First-principles data

With LAK ΔSCF on r²SCAN geometries, we obtain for a random atom in low-density non-crystalline InGaZnO₄ (mass density 4.75 g/cm³) (defectless) (remark: not checked against measurements; a learned potential made the glass) a core-level O 1s binding-energy shift (relative to its element's mean in the defect-free film, mean over the 4 sites where it's bonded to 1 In, 1 Ga and 2 Zn) of 0.15 eV, a core-level O 1s binding-energy shift (relative to its element's mean in the defect-free film, mean over the 4 sites where it's bonded to 1 In and 2 Zn) of -0.43 eV, a core-level Zn 2p binding-energy shift (relative to its element's mean in the defect-free film, mean over 16 sites) of 0.00 eV, a core-level Zn 2p binding-energy shift (relative to its element's mean in the defect-free film, lowest of 16 sites) of -0.62 eV, a core-level Zn 2p binding-energy shift (relative to its element's mean in the defect-free film, highest of 16 sites) of 0.75 eV and a scatter (1σ) of the core-level Zn 2p binding-energy shift (over 16 sites) of 0.43 eV.